Crystal & Theory & Remark & Work of separation [J m-2] \\
\hline
Pnma Co2Si(101) on C2/m MgMoO4(110) & r2SCAN+rVV10 & this method failed a lab check: work of separation & 1.16 \\